DFT results

With HSE06+D3(BJ), we obtain for I substituting for Se (next to 2 Al and 1 As) in AlAsSe3 in C2/m (1 in 18) (remark: doubtful: it includes the strain energy of another functional's geometry) a substitution energy E_sub of 0.9 eV. Calculations on Ta2WMoSe8 in P-6m2, No. 187 with r²SCAN+rVV10 yield an a of 3.378 Å and a c of 26.05 Å. Experimentally, SnO2 (P42/mnm) has an electron affinity of 4.8 eV. With LDA, we obtain for a (001)-oriented surface of tin(IV) oxide in Fd-3m, No. 227 (4.5 Å film) a conduction band minimum below the vacuum level of 5.2 eV. With HISS, we obtain for a (010)-oriented surface of In3GaP3Sb in Amm2, No. 38 (16.7 Å film) a calculated direct gap Eg,dir of 1.049 eV. Calculations on a (100)-oriented surface of alpha-divanadium pentoxide in Pmmn, No. 59 (7.1 Å film) with LDA (remark: doubtful: it includes the strain energy of another functional's geometry) yield a surface energy γ of 0.7 J/m². Calculations on a (100)-oriented surface of TiMn2Ga5 in I4/mmm, No. 139 (3.8 Å film) with HISS yield a D(E) averaged from about 0.2 eV below to about 0.2 eV above EF of 0.468 states/eV per atom, a spin polarization around the Fermi energy of -35.05 % and a maximum site-projected spin moment of 4.231 Bohr magnetons. Calculations on the (110) surface of AgIn5 in P4/mmm (4.6 Å film) with rMS-RPBEl yield a D(E) averaged from about 0.2 eV below to about 0.2 eV above EF of 0.553 states/eV per atom. Calculations on a neutral N vacancy (site 1 of 4) in Ga3AlN4 in Fmm2 (32-atom cell) with HSE06 yield an average outward breathing displacement of the defect's nearest neighbours of -0.036 Å and a largest displacement of a host atom of 0.133 Å. Calculations on In2GaN3 in P-4m2, No. 115 with LDA yield a calculated gap between the highest occupied and lowest unoccupied levels of 0.000 eV. Calculations on Ag4AlGa in P321, No. 150 with WC yield a D(E) averaged from about 0.4 eV below to about 0.4 eV above EF of 0.287 states/eV per atom. Calculations on Sn_In in In2Al3Sb5 in Cm, No. 8 (1 in 6) with r²SCAN yield a calculated width of the largest electronic gap close to EF of 0.711 eV and a calculated gap between the highest occupied and lowest unoccupied levels of 0.000 eV. With HSE06, we obtain for neutral Sn_i in ZrTi6Sn4 in R-3m, No. 166 (33-atom cell) a D(E) averaged from about 0.4 eV below to about 0.4 eV above EF of 0.639 states/eV per atom. Calculations on Bi3SbS2Te4 in Pm, No. 6 with r²SCAN+D3(BJ) yield an a of 7.300 Å, a lattice constant b of 4.242 Å and a c of 10.47 Å. With TASK, we obtain for a (010)-oriented surface of YWN3 in Pmc21, No. 26 (17.7 Å film) a valence band maximum below the vacuum level of 4.8 eV. With r²SCAN+D3(BJ), we obtain for P_O in Sr2OBr2 in Ibam, No. 72 (1 in 6) (remark: doubtful: differences from other cells or methods may come from unequal k-meshes, smearings or other settings) a maximum site-projected spin moment of 0.634 Bohr magnetons. With HSE12, we obtain for W_V in Hf2Nb2VC5 in R3m, No. 160 (1 in 4) a D(E) averaged from about 0.4 eV below to about 0.4 eV above EF of 0.189 states/eV per atom. Calculations on Ge_In in Au2InAl3 in P-4m2, No. 115 (1 in 4) with r²SCAN yield a substitution energy E_sub of 0.5 eV. With r²SCAN, we obtain for IrNiSn4 in P4/mmm, No. 123 an E_f of -0.2 eV/atom. With HSE06, we obtain for Zn_Sn (4-fold site) in La2Cu4AlSn3 in C222, No. 21 (1 in 9) a D(E) averaged from about 0.4 eV below to about 0.4 eV above EF of 0.333 states/eV per atom. Calculations on W substituting for Ca in CaCd2 in P63/mmc (1 in 12) with GGA-PBEsol yield a D(E) averaged from about 0.4 eV below to about 0.4 eV above EF of 0.545 states/eV per atom. With HSE06, we obtain for a (100)-oriented surface of Na2TlPO4 in I-42m, No. 121 (14.1 Å film) a valence band maximum below the vacuum level of 6.4 eV. With SevenNet-l3i5 (machine-learned potential), we obtain for Mg4ZrAg5 in P4/mmm, No. 123 an elastic stiffness constant C44 of 31.16 GPa and a Poisson's ratio (Voigt–Reuss–Hill average) of 0.396. Calculations on Y substituting for Nb in A15 Nb3Pt in Pm-3n (1 in 24) with GGA-PBEsol yield a substitution energy E_sub of 0.7 eV. Calculations on a (100) film of LaAu3Al3 (about 9 Å thick (on the ordered crystal's own axes), with Tl for the outermost Al) with HISS yield a D(E) averaged from about 0.2 eV below to about 0.2 eV above EF of 0.461 states/eV per atom.